Computed values

W3Se4STe [P1]; DFT-LDA (remark: doubtful: it includes the strain energy of another functional's geometry); alloy formation enthalpy from the Cm parent compounds W3S5Te and W3Se5Te 2.335 meV/atom